r2SCAN predicts that an O atom (bonded to 3 Ga at 1.78 to 1.92 Å) in am-InGaZnO4 (pristine, quenched model 3) (remark: such values missed their lab check; a learned potential made the glass) has a ¹⁷O quadrupolar coupling constant C_Q of 5.02 MHz and an asymmetry ηQ of the quadrupole coupling tensor of 0.29.
r2SCAN with semicore states gives an O atom (bonded to 4 In at 2.14 to 2.35 Å) in amorphous In-Ga-O with In:Ga = 3:1 (pristine, quenched model 4) (remark: such values missed their lab check; a learned potential made the glass) a ¹⁷O quadrupolar coupling constant C_Q of 2.90 MHz.
r2SCAN gives an O atom (neighbours Ga at 1.83 Å (which has 4 O), Ga at 1.85 Å (4 O), Zn at 1.99 Å (4 O); 3.11 Å from the defect) at an O vacancy (charge +2; the missing O was bonded to 3 Ga; nearest metals Ga at 2.5 Å, Ga at 2.6 Å, Ga at 2.8 Å, Zn at 3.5 Å and Ga at 3.6 Å) in amorphous oxide with a metal composition of In:Ga:Zn = 1:2:1 (remark: such values missed their lab check; a learned potential made the glass; includes a lasting rearrangement of the glass) a ¹⁷O quadrupolar coupling constant C_Q of 5.32 MHz and an asymmetry ηQ of the quadrupole coupling tensor of 0.35.
r2SCAN gives an O atom (bonded to 3 In and 1 Zn; 2.72 Å from the defect) at interstitial H (charge -1; as H on metal; nearest metals Zn at 1.7 Å, Zn at 1.8 Å, In at 2.2 Å, Zn at 3.3 Å and Zn at 3.3 Å) in amorphous In-Zn-O with In:Zn = 1:1 (remark: such values missed their lab check; a learned potential made the glass; usually not the lowest form at this charge; includes a lasting rearrangement of the glass; the sign means little, as η is near 1) a ¹⁷O quadrupolar coupling constant C_Q of -2.31 MHz and an asymmetry ηQ of the quadrupole coupling tensor of 0.92.
LAK on r2SCAN geometries gives an O atom (bonded to 2 In and 2 Zn; 3.03 Å from the defect) at an O vacancy (charge 0; the missing O was bonded to 2 In and 1 Ga; nearest metals Ga at 1.6 Å, In at 1.9 Å, In at 2.6 Å, Zn at 2.7 Å and Zn at 2.9 Å) in amorphous oxide with a metal composition of In:Ga:Zn = 2:1:1 (remark: such values missed their lab check; a learned potential made the glass) a ¹⁷O quadrupolar coupling constant C_Q of 1.81 MHz.